Simulation summary

[HSE06 on r²SCAN geometries] silicon-doped InAs (F-43m) with a dopant concentration of 5.6×10²⁰ atoms/cm³ (3.12% of the indium replaced), neutral dopants in a periodic supercell, lattice constants fixed at the undoped r2SCAN+rVV10 values, without SOC (remark: not checked against measurements; the Fermi level is uncertain; the sampled k-points may miss some valleys): εF − εc = 1.377 eV